Formula & Symmetry & System & Theory & Remark & Result \\
\hline
AlCuCaBa & R3m, no. 160 & neutral calcium antisite on the barium site (CaBa), supercell size: 28 atoms & rev-vdW-DF2 & - & DOS near E$_F$ (about ±0.4 eV) 0.909 states/eV per atom \\
AlZn$_3$Ag$_3$ & P6$_3$/m, no. 176 & neutral zinc antisite on the aluminum site (ZnAl), 28 atoms per supercell, pure elements as reference & r2SCAN+SOC & doubtful: it includes the strain energy of another functional's geometry & formation enthalpy 0.0 eV \\
Ir$_4$Sr$_2$GeSb$_3$ & P-4m2, no. 115 & neutral germanium antisite on the iridium site (GeIr) (site 3 of 3), supercell size: 30 atoms & r²SCAN & - & average outward displacement of the defect's nearest neighbors 0.124 Å; maximum host-atom displacement Δr$_{max}$ 0.230 Å \\
ZnCdMgTe$_3$ & Cm, no. 8 & - & HSE06 & - & calculated bandgap 2.2 eV \\